Simulation summary

Formula	Symmetry	Case	Theory	Result	lab value
KLaO2	R-3m	-	DFT-r2SCAN	density 4.69 g/cm3; cohesive energy per atom 5.48 eV per atom	density 4.68 g/cm³ (α-NaFeO2 type, powder, directly measured, not X-ray density)
Li2Zn2GaAlAs4	I-42m	-	DFT-r2SCAN	density 4.61 g/cm3; decomposition energy ΔEd (compound minus competing phases) 39 meV atom⁻¹; cohesive energy per atom 2.95 eV per atom	-
LuOF	R-3m	-	DFT-r2SCAN	density 9.30 g/cm3; decomposition energy ΔEd (compound minus competing phases) 14 meV atom⁻¹; cohesive energy per atom 6.77 eV per atom	-
Li2GeSe3	Cmc21	-	r²SCAN+rVV10	density 3.78 g/cm3; decomposition energy ΔEd (compound minus competing phases) 16 meV atom⁻¹; cohesive energy per atom 3.44 eV per atom	-
ReGe2	C2/m	-	DFT (LDA)	density 11.80 g/cm3; decomposition energy ΔEd (compound minus competing phases) 12 meV atom⁻¹; Fermi-level density of states 0.38 per eV per atom	-
Re27N8	P-6m2	NM calculation	DFT-r2SCAN	density 19.51 g/cm3; cohesive energy per atom 6.99 eV per atom; Fermi-level density of states 0.457 per eV per atom	-
Li9B6As	P63/mcm	-	r²SCAN+rVV10	density 1.71 g/cm3; decomposition energy ΔEd (compound minus competing phases) 62 meV atom⁻¹; cohesive energy per atom 3.78 eV per atom; Fermi-level density of states 0.07 per eV per atom	-
Hf4C3N	Pm-3m	-	DFT-r2SCAN	density 12.94 g/cm3; decomposition energy ΔEd (compound minus competing phases) 2 meV atom⁻¹; cohesive energy per atom 8.03 eV per atom; Fermi-level density of states 0.16 per eV per atom	-
NiGeO2	P1	-	r²SCAN+U	density 5.40 g/cm3	-
Ti3Cu2CdGa6	P4/mmm	-	r²SCAN+rVV10	density 7.46 g/cm3; decomposition energy ΔEd (compound minus competing phases) 39 meV atom⁻¹; cohesive energy per atom 3.91 eV per atom; Fermi-level density of states 0.37 per eV per atom	-
Ni2P	Pnma	-	DFT-r2SCAN	density 7.48 g/cm3; decomposition energy ΔEd (compound minus competing phases) 55 meV atom⁻¹; cohesive energy per atom 4.70 eV per atom; Fermi-level density of states 0.66 per eV per atom	Ni2P (P-62m): density 7.2 g/cm³ (pycnometry)
LaSi	I41/amd	-	r²SCAN+rVV10	density 5.39 g/cm3; cohesive energy per atom 5.30 eV per atom; Fermi-level density of states 0.332 per eV per atom	LaSi (orthorhombic, Pnma): density 5.386 g/cm³ (X-ray density)
Dy5Ga3O12	Ia-3d	-	DFT-r2SCAN	density 7.82 g/cm3; decomposition energy ΔEd (compound minus competing phases) 34 meV atom⁻¹	-
CaMnCrO4	Pc	-	r²SCAN+U	density 4.78 g/cm3; decomposition energy ΔEd (compound minus competing phases) 31 meV atom⁻¹	-
BaLaLuReSiO3	P4/nmm	-	DFT-r2SCAN	density 8.39 g/cm3; cohesive energy per atom 6.32 eV per atom; Fermi-level density of states 0.214 per eV per atom	-
Ca2SnGeTe4	R3m	-	r²SCAN+rVV10	density 5.29 g/cm3; cohesive energy per atom 3.74 eV per atom	-
LaAl2N3	Cmc21	-	DFT-PBEsol	density 4.97 g/cm3; decomposition energy ΔEd (compound minus competing phases) 50 meV atom⁻¹	-
CsLi2Bi	Pmmn	-	r²SCAN+rVV10	density 4.48 g/cm3; decomposition energy ΔEd (compound minus competing phases) -22 meV atom⁻¹; cohesive energy per atom 2.26 eV per atom	-
ZnBe3Te4	I-42m	-	r²SCAN+rVV10	density 5.27 g/cm3; decomposition energy ΔEd (compound minus competing phases) 10 meV atom⁻¹; cohesive energy per atom 3.39 eV per atom	-
Si2ON2	Imm2	-	DFT-r2SCAN	density 2.78 g/cm3; decomposition energy ΔEd (compound minus competing phases) 35 meV atom⁻¹; cohesive energy per atom 6.15 eV per atom	Si2ON2 (sinoite, Cmc21): density 2.84 g/cm³ (calculated density)
RbNaTl6Sr12O16	P3m1	-	r²SCAN+rVV10	density 6.37 g/cm3; cohesive energy per atom 4.69 eV per atom	-
FeAuB	Cmcm	-	DFT-r2SCAN	density 12.80 g/cm3; decomposition energy ΔEd (compound minus competing phases) 138 meV atom⁻¹; cohesive energy per atom 4.80 eV per atom; Fermi-level density of states 0.39 per eV per atom	-
Ba7Sr6Hg(O2)14	P-1	-	DFT-r2SCAN	density 5.36 g/cm3; cohesive energy per atom 4.43 eV per atom	-
Li3Cd28VSe32	P-42m	-	r²SCAN+rVV10	density 5.37 g/cm3; decomposition energy ΔEd (compound minus competing phases) 38 meV atom⁻¹; cohesive energy per atom 2.82 eV per atom	-
Mn6Sn2C	Fm-3m	-	DFT-r2SCAN	density 7.21 g/cm3; decomposition energy ΔEd (compound minus competing phases) -5 meV atom⁻¹; cohesive energy per atom 3.81 eV per atom; Fermi-level density of states 0.29 per eV per atom	-
Sc3Hf4N8	R-3m	-	DFT-r2SCAN	density 8.74 g/cm3; decomposition energy ΔEd (compound minus competing phases) 73 meV atom⁻¹; cohesive energy per atom 7.02 eV per atom; Fermi-level density of states 0.11 per eV per atom	-
BiPtTe	Pca21	-	DFT-r2SCAN	density 11.63 g/cm3; decomposition energy ΔEd (compound minus competing phases) 12 meV atom⁻¹; cohesive energy per atom 3.76 eV per atom; Fermi-level density of states 0.52 per eV per atom	BiPtTe (maslovite, Pa-3): density 11.81 g/cm³ (calculated from X-ray cell)
wurtzite CdTe	P63mc	-	r²SCAN+rVV10	density 5.75 g/cm3; decomposition energy ΔEd (compound minus competing phases) -289 meV atom⁻¹; cohesive energy per atom 2.41 eV per atom	density 5.9 g/cm³ (wurtzite, 300 K); CdTe (β, F-43m): cohesive energy 2.08 eV per atom (298 K)
Nb2W7C8O2	R3m	-	DFT-r2SCAN	density 12.89 g/cm3; decomposition energy ΔEd (compound minus competing phases) 104 meV atom⁻¹; cohesive energy per atom 7.65 eV per atom; Fermi-level density of states 0.17 per eV per atom	-
LaMoN3	C2/c	-	DFT-r2SCAN	density 5.63 g/cm3; decomposition energy ΔEd (compound minus competing phases) -9 meV atom⁻¹; cohesive energy per atom 5.88 eV per atom	-
Cs2CaH2Cl2	I4/mmm	-	r²SCAN+rVV10	density 3.23 g/cm3; decomposition energy ΔEd (compound minus competing phases) 81 meV atom⁻¹; cohesive energy per atom 3.14 eV per atom	-
GdY2Sc3O6(O2)3	Cm	-	DFT-r2SCAN	density 4.88 g/cm3; decomposition energy ΔEd (compound minus competing phases) 199 meV atom⁻¹; cohesive energy per atom 6.24 eV per atom	-